First-principles data

compound  space group  system  method  energy of the first inflection in the fluorine K-edge XANES in the full core-hole (FCH) approximation [eV]  photon energy of the first F K-edge NEXAFS peak (FCH) [eV]  absorption cross-section at the first F K-edge peak with a full core hole [Mb]  F K-edge XAS energy at maximum intensity, E$_{max}$ (FCH) [eV]
SnF$_{4}$  #139  element: F, hole: whole  r2SCAN, with a whole hole  683.8  684.3  0.244  691.9